{"compound": "TiTaAl2", "space_group": "Amm2, orthorhombic", "system": "neutral vacant Ta site (VTa) (site 3 of 3), 24-site supercell, all Δμ = 0 relative to the elemental phases", "method": "vdW-DF", "remark": "doubtful: it includes the strain energy of another functional's geometry", "E_form [eV]": 1.1}
{"compound": "hcp Al", "space_group": "P6_3/mmc, hexagonal", "system": "neutral N interstitial defect (N_i), 36-site supercell, all Δμ = 0 relative to the elemental phases", "method": "MACE-MPA-0 (machine-learned potential)", "E_form [eV]": -1.2}
{"compound": "K3TaNb2O9", "space_group": "P4mm, tetragonal", "system": "neutral vacant O site (VO) (site 3 of 6), 30-site supercell, all Δμ = 0 relative to the elemental phases", "method": "DFT (PBEsol)", "E_form [eV]": 5.9}
{"compound": "ordered MoS0.75Se1.25", "space_group": "P3m1, trigonal", "system": "neutral S self-interstitial (S_i), 36-site supercell, all Δμ = 0 relative to the elemental phases", "method": "PET-OMAD-S (machine-learned potential)", "remark": "doubtful: it includes the strain energy of another functional's geometry", "E_form [eV]": 1.1}
{"compound": "TaWSSe3", "space_group": "P3m1", "system": "neutral W-on-Se antisite (site 1 of 3), 24-atom cell, from the pure elements", "method": "optB88-vdW", "remark": "doubtful: it includes the strain energy of another functional's geometry", "E_form [eV]": 4.9}
{"compound": "GaBPAs", "space_group": "P3m1, trigonal", "system": "neutral antisite P on the B sublattice (PB), 36-site supercell, all Δμ = 0 relative to the elemental phases", "method": "DFT (PBEsol)", "E_form [eV]": 0.8}
{"compound": "GaAlPSb", "space_group": "R3m, rhombohedral", "system": "neutral antisite Ga on the Al sublattice (GaAl), 28-site supercell, all Δμ = 0 relative to the elemental phases", "method": "RPBE", "remark": "doubtful: it includes the strain energy of another functional's geometry", "E_form [eV]": 0.1}
{"compound": "Sn3SSe2", "space_group": "P-3m1, trigonal", "system": "neutral antisite Sn on the S sublattice (SnS), 24-site supercell, all Δμ = 0 relative to the elemental phases", "method": "DFT (LDA)", "remark": "doubtful", "E_form [eV]": 2.0}
{"compound": "In2GaP2As", "space_group": "P3m1, trigonal", "system": "neutral vacant In site (VIn) (next to 3 As and 1 P), 24-site supercell, all Δμ = 0 relative to the elemental phases", "method": "MS2", "remark": "doubtful: it includes the strain energy of another functional's geometry", "E_form [eV]": 3.2}
{"compound": "Co4NiSi10", "space_group": "P-1", "system": "neutral Si interstitial, 30-atom cell, from the pure elements", "method": "DFT (PBE)", "E_form [eV]": 2.5}
{"compound": "CrB-type YbSi", "system": "neutral Ar interstitial defect (Ar_i), ytterbium-rich, 32 atoms/cell", "method": "DFT (PBEsol)", "E_form [eV]": 4.3}
{"compound": "Hf2Mo2C3", "space_group": "R3m, rhombohedral", "system": "neutral vacant C site (VC) (site 1 of 3), 28-site supercell, all Δμ = 0 relative to the elemental phases", "method": "DFT (PBEsol)", "E_form [eV]": 2.0}
{"compound": "LaIrSi3", "space_group": "I4mm, tetragonal", "system": "neutral vacant La site (VLa), 25-site supercell, all Δμ = 0 relative to the elemental phases", "method": "DFT (r2SCAN)", "remark": "doubtful: it includes the strain energy of another functional's geometry", "E_form [eV]": 4.6}
{"compound": "Zr2NbMoN4", "space_group": "Pmm2, orthorhombic", "system": "neutral H interstitial defect (H_i), 32-site supercell, all Δμ = 0 relative to the elemental phases", "method": "DFT (PBE)", "remark": "doubtful: it includes the strain energy of another functional's geometry", "E_form [eV]": 0.8}
{"compound": "Ba2HfZrO6", "space_group": "P4/mmm, tetragonal", "system": "neutral vacant O site (VO) (next to 2 Hf), 30-site supercell, all Δμ = 0 relative to the elemental phases", "method": "DFT (r2SCAN)", "remark": "doubtful: it includes the strain energy of another functional's geometry", "E_form [eV]": 7.1}
{"compound": "TiWCP", "space_group": "P-6m2", "system": "neutral C vacancy, 32-atom cell, from the pure elements", "method": "DFT (PBE)", "E_form [eV]": 1.0}
{"compound": "Zr2Ti2CN3", "space_group": "R3m, rhombohedral", "system": "neutral vacant N site (VN) (next to 6 Ti), 32-site supercell, all Δμ = 0 relative to the elemental phases", "method": "MACE-MPA-0 (machine-learned potential)", "E_form [eV]": 2.7}
{"compound": "Pb2ZrTiO6", "space_group": "Amm2, orthorhombic", "system": "neutral vacant O site (VO) (next to 2 Zr), 30-site supercell, all Δμ = 0 relative to the elemental phases", "method": "SevenNet-0+D3(BJ) (machine-learned potential)", "E_form [eV]": 5.2}
{"compound": "ordered Na0.5Li0.5Ag3", "space_group": "C2/m, monoclinic", "system": "neutral vacant Na site (VNa), 32-site supercell, all Δμ = 0 relative to the elemental phases", "method": "DFT (PBE)", "E_form [eV]": 0.8}
{"compound": "VF2", "space_group": "P42/mnm", "system": "neutral V vacancy, 24-atom cell, F-rich", "method": "DFT (PBE)", "E_form [eV]": -8.3}
{"compound": "shandite-type Pd3Pb2S2", "system": "neutral vacant Pd site (VPd), 28-site supercell, all Δμ = 0 relative to the elemental phases", "method": "MACE-MPA-0 (machine-learned potential)", "E_form [eV]": 0.6}
{"compound": "BeNi3Al2", "space_group": "Cmmm, orthorhombic", "system": "neutral antisite Al on the Ni sublattice (AlNi) (12-fold site), 24-site supercell, all Δμ = 0 relative to the elemental phases", "method": "LAK", "remark": "doubtful: it includes the strain energy of another functional's geometry", "E_form [eV]": 1.0}
{"compound": "ordered CuCl0.5Br0.5", "space_group": "P2_13, cubic", "system": "neutral antisite Br on the Cl sublattice (BrCl), 32-site supercell, all Δμ = 0 relative to the elemental phases", "method": "MACE-MPA-0 (machine-learned potential)", "E_form [eV]": 0.2}
{"compound": "Pb3SSeTe", "space_group": "P3m1", "system": "neutral Cu interstitial, 24-atom cell, from the pure elements", "method": "DFT (r2SCAN)", "E_form [eV]": 1.3}